Computed values

Task: estimate the r2SCAN shifted to the HSE06 gap result for CuIrLi2H6 (P-3m1).
Answer: zero-frequency electronic refractive index 2.02, optical dielectric constant 4.07, refractive index at a wavelength of 589 nm 2.09, birefringence in the long-wavelength limit 0.239, Δn(589 nm) 0.280 and E_onset (direct absorption, α = 1/μm) 2.95 eV

Q: What does DFT-r2SCAN give for Au2Pd4Ti3 (P-1)?
A: The DOS at EF with SOC is 0.52 per eV per atom.

Task: estimate the r2SCAN+rVV10 result for KCuS (Pnma).
Answer: magnitude of the Cu quadrupole coupling constant 49.9 MHz, highest zero-field quadrupole resonance frequency of the Cu nuclei 25.0 MHz, Vzz at the S nucleus -5.10 ×10²¹ V/m², sulfur electric field gradient (EFG) asymmetry parameter 0.45, magnitude of the S quadrupole coupling constant 8.55 MHz and highest zero-field quadrupole resonance frequency of the S nuclei 4.42 MHz

Task: estimate the DFT-r2SCAN result for MoCrMnGa (F-43m).
Answer: unscreened intraband plasma energy 3.70 eV, lowest plasmon energy 15.82 eV, solar-weighted absorptance of an optically thick sample 47 %, T_vis of a 10 nm film 19 % and average imaginary part of the interband relative permittivity (800–2500 nm) 23

Task: estimate the r2SCAN+rVV10 result for Rb2S3 (Cmc21).
Answer: shear elastic modulus 9.8 GPa, E 24.9 GPa, Poisson ratio 0.28, density ρ 3.01 g/cc, bulk modulus B 18.4 GPa and AU 0.52
Measurements on it find a density of 2.68 g/cm³.

Q: What does r2SCAN shifted to the HSE06 gap give for Mg3SrSiN4 (I41/a)?
A: The zero-frequency electronic refractive index is 2.10, the optical dielectric constant is 4.42, the refractive index at a wavelength of 589 nm is 2.17, the birefringence in the long-wavelength limit is 0.053, the Δn(589 nm) is 0.066 and the Abbe number is 23.

Q: What does r2SCAN+rVV10 give for C22H14Cl2O (Pc)?
A: The distance between the nearest carbon and hydrogen atoms is 1.08 Å, the C–C nearest-neighbor distance is 1.35 Å, the distance between the nearest carbon and oxygen atoms is 1.43 Å and the distance between the nearest carbon and chlorine atoms is 1.74 Å.

Task: estimate the DFT-r2SCAN result for KCdZn2B2O6F (P-31c).
Answer: Vzz at the Zn nucleus 8.65 ×10²¹ V/m², zinc electric field gradient (EFG) asymmetry parameter 0.00, magnitude of the Zn quadrupole coupling constant 25.5 MHz, highest zero-field quadrupole resonance frequency of the Zn nuclei 7.66 MHz, Vzz at the B nucleus 2.61 ×10²¹ V/m² and boron electric field gradient (EFG) asymmetry parameter 0.00